Computed values

When N on O's site in amorphous InGaZnO4 of low density (5.53 g/cm³) (at an O site originally bonded to Ga at 1.85 Å, Zn at 1.87 Å, Zn at 1.97 Å) is calculated with r²SCAN (remark: a learned potential made the glass; not checked against measurements, and a related check on crystals missed; one site in one model; in a larger cell the conduction band may take its electrons), the reaction energy of filling the O vacancy (negative if favourable) (from ½N2, charge 0 when empty and -1 when filled, Fermi level at the conduction band minimum) is 1.15 eV and the reaction energy of filling the O vacancy (negative if favourable) (from ½N2, charge +2 when empty and -1 when filled, Fermi level at the conduction band minimum) is 1.98 eV.